DFT results

monoclinic HfO2, point defect Sr_{Hf}, total magnetization (μB): 2 for q = +2, 1 for q = +1, metastable minimum for q = +1 by HISS (remark: such values missed their lab check) → PL FWHM (0 K, electron capture, initial charge +2) 0.59 eV